Calculated properties

## rosiaite-type PbSb₂O₆
the study of doping limits (r2SCAN, against HSE06's band edges) results
n-type Fermi-level pinning position below the conduction band edge: -0.22 eV
p-type doping limit above the VBM: 0.13 eV

## PdGaCl₅ [Pnna, #52]
the study of doping limits (r2SCAN, against HSE06's band edges) results
n-type Fermi-level pinning position below the conduction band edge: 0.11 eV

## CuGaCl4 [C2221]
the study of doping limits (r2SCAN, against HSE06's band edges) results
n-type Fermi-level pinning position below the conduction band edge: 2.06 eV

## NaCl-type TlBr
the study of doping limits (r2SCAN, against HSE06's band edges) results
n-type Fermi-level pinning position below the conduction band edge: 0.52 eV
p-type doping limit above the VBM: -0.37 eV
minimum of the electron and hole doping limits: -0.37 eV

## Na2SnO3 [C2/c]
the study of doping limits (r2SCAN, against HSE06's band edges) results
n-type Fermi-level pinning position below the conduction band edge: -0.61 eV

## Ag₃TaSe₄ [P4̄3m, #215]
the study of doping limits (r2SCAN+rVV10, against HSE06's band edges) results
n-type Fermi-level pinning position below the conduction band edge: 1.22 eV
p-type doping limit above the VBM: 0.05 eV
minimum of the electron and hole doping limits: 0.05 eV